DFT results

Compound & System & Method & Remark & Result \\
\hline
amorphous In-Ga oxide (In:Ga = 1:5) & O atom (bonded to 3 Ga; 2.73 Å from the defect) at an O vacancy (charge 0; the missing O was bonded to 3 Ga; nearest metals Ga at 1.5 Å, Ga at 1.5 Å, Ga at 3.4 Å, Ga at 3.7 Å and Ga at 3.7 Å) & DFT-r2SCAN & such values missed their lab check; a learned potential made the glass; includes a lasting rearrangement of the glass & ¹⁷O QCC (C_Q) 5.98 MHz; EFG asymmetry parameter η 0.16 \\
α-cristobalite SiO$_{2}$(101) slab bearing 4.9 single silanols (≡Si-OH) per square nanometer of surface & band of the Si-O stretch of OH bonded to Si (mixed with the motion of the slab's own bonds; 3 modes per cell) at the reacting site after the step O-H* + HfBr4 → O-HfBr3* + HBr, computational cell 1.6 nm² in area & r2SCAN+rVV10 & not checked against measurements; the product may have lower forms & IR intensity per cell with the field normal to the surface 48 km/mol \\